Computed values

Task: estimate the optB88-vdW result for the (11-20) surface of Si2CGe (space group P3m1) (3.5 Å film).
Answer: valence band maximum below the vacuum level 4.68 eV

Q: What does HSE06@PBE give for a 2D form of indium(II) sulfide (space group P63/mmc, hexagonal) (4 ML)?
A: The valence band maximum below the vacuum level is 6.34 eV.

Task: estimate the PBE result for the (010) surface plane of PbCl2-type barium difluoride (4.1 Å thick film).
Answer: valence band maximum below the vacuum level 7.51 eV

Q: What does WC give for the (001) surface plane of cubic nickel diphosphide (space group Pa-3, cubic) (5.4 Å thick film)?
A: The valence band maximum below the vacuum level is 5.02 eV.

Q: What does r²SCAN+rVV10 give for V_Mn^{0} in a sheet of H2MnO2 (supercell of 35 atoms) (remark: not the ground state)?
A: The valence band maximum below the vacuum level is 3.10 eV.

Q: What does PBE give for the (001) surface plane of germanium(IV) oxide (space group P43212, tetragonal) (5.5 Å thick film)?
A: The valence band maximum below the vacuum level is 8.11 eV.

Task: estimate the r2SCAN result for the (001) surface plane of diamond cubic elemental silicon (space group Fd-3m, cubic) (H-terminated 8.2 Å slab).
Answer: valence band maximum below the vacuum level 5.32 eV

Task: estimate the PBE result for the (110) surface plane of SnGeSe2 (space group Cmc21, orthorhombic) (12.5 Å thick film).
Answer: valence band maximum below the vacuum level 4.64 eV

Task: estimate the r2SCAN result for the (11-20) surface plane of Ge2SiC (space group P3m1, trigonal) (7.1 Å thick film).
Answer: valence band maximum below the vacuum level 4.59 eV

Task: estimate the BLYP+D3 result for the (11-20) surface of 2H-SiC (space group P63mc) (4.6 Å film, hydrogen-capped).
Answer: valence band maximum below the vacuum level 5.35 eV

Q: What does PBEsol give for the (100) surface plane of AlSc3N4 (space group I4/mmm, tetragonal) (8.8 Å thick film)?
A: The valence band maximum below the vacuum level is 3.64 eV.

Q: What does r2SCAN give for the (100) surface plane of titanium(IV) oxide-II (9.1 Å thick film)?
A: The valence band maximum below the vacuum level is 8.11 eV.
As measured, TiO2 (anatase, I41/amd) has an ionisation energy of 7.3 eV (valence band maximum relative to vacuum).